formula	case	functional	remark	quadrupole coupling C_Q of ¹⁷O [MHz]	field-gradient asymmetry η
InGaZnO4 quenched into the amorphous state at 3 K ps⁻¹	O atom (bonded to 1 Ga and 2 Zn; 2.87 Å from the defect) at interstitial H (charge -1; as a hydroxyl; nearest metals Ga at 2.4 Å, Zn at 2.5 Å, Zn at 2.9 Å, Zn at 2.9 Å and Ga at 3.1 Å)	r²SCAN	such values missed their lab check; a learned potential made the glass; metals trap two of the electrons, and in HSE06 such forms are almost never as stable as charge +1	5.19	0.28